Crystal	Symmetry	Case	lab value	Method	Result
C3FNSi4	Pnma	(100) surface	-	DFT-r2SCAN	surface formation energy 0.04 J/m2
HfNbSi2	P21/c	-	-	DFT-r2SCAN	calculated density 8.35 g cm⁻³; formation energy ΔE_cp relative to the most competing phases 67 meV per atom; cohesive energy E_c 6.27 eV atom⁻¹; total DOS at the Fermi energy 0.34 per eV per atom
CrLu2N9Sc6	R-3	-	-	DFT-HSE06	calculated E_g 1.25 eV
AsBO3Se	P21	-	-	r²SCAN+rVV10	formation energy per atom -1.59 eV atom⁻¹
PtSb2S4	P4/ncc	-	-	r²SCAN+rVV10	formation energy per atom -0.36 eV atom⁻¹
BaBiF7Sn	P21/c	-	-	DFT-r2SCAN	mean atomic volume 16.6 Å³/atom
Mn3Mo2Si	P63/mmc	-	-	DFT-r2SCAN	calculated density 8.22 g cm⁻³; formation energy ΔE_cp relative to the most competing phases 47 meV per atom; cohesive energy E_c 4.42 eV atom⁻¹; total DOS at the Fermi energy 0.75 per eV per atom
Mg2Cr5C3	P21/m	-	-	DFT-r2SCAN	formation energy per atom 0.07 eV atom⁻¹
TlGaSe2 (thallium gallium diselenide)	P41212	(001) surface	-	r²SCAN+rVV10	surface formation energy 0.24 J/m2
MgS4Sb2	Pnma	light: 520, lifetime: 1, gap: HSE06, bands: semilocal	-	AMSET (on r²SCAN's bands)	μ_n in the cell 37.0 cm² V⁻¹ s⁻¹; hole mobility in the cell 11.1 cm² V⁻¹ s⁻¹
B2O3 (boron oxide)	Pbcn	-	B2O3 (phase not stated): cohesive energy = 748.81 kcal/mol (single crystal, 0 K)	diffusion Monte Carlo on cohesion (with LDA's fixed nodes)	diffusion Monte Carlo cohesive energy 6.67 eV atom⁻¹
Al2Be7CoFe2	R-3m	-	-	DFT-r2SCAN	calculated density 4.22 g cm⁻³; formation energy ΔE_cp relative to the most competing phases 48 meV per atom; cohesive energy E_c 4.22 eV atom⁻¹; total DOS at the Fermi energy 0.30 per eV per atom
F6PtSTi	Pmmn	-	-	r²SCAN+U+rVV10	mean atomic volume 15.1 Å³/atom
CrO6SrTi	P-1	-	-	DFT-r2SCAN	calculated density 4.11 g cm⁻³; formation energy ΔE_cp relative to the most competing phases 144 meV per atom; cohesive energy E_c 5.67 eV atom⁻¹
FeMoO4 (iron(II) molybdate)	Pnc2	-	-	r²SCAN+U	calculated lowest direct bandgap 0.91 eV
NiFe2SiO6	P-1	-	-	r²SCAN+U	calculated lowest direct bandgap 2.38 eV